We ran HSEsol on the (010) surface of NbRhNi (Amm2) (7.2 Å film) and found that its theoretical band gap Eg is 0.00 eV.